Calculated properties

| crystal | space group | method | average nearest-neighbor distance at the 2-coordinate C site [Å] |
|---|---|---|---|
| La<sub>4</sub>C<sub>2</sub>N<sub>5</sub> | C2/m | GGA-PBEsol | 1.420 |